At the rev-vdW-DF2 level, Cr2OSeI2 (Pmm2) shows a density of states within about 0.2 eV of the Fermi energy of 0.435 states/eV per atom, a spin polarization ratio near the Fermi energy of 96.87 % and a maximum site-projected spin moment of 3.118 μB.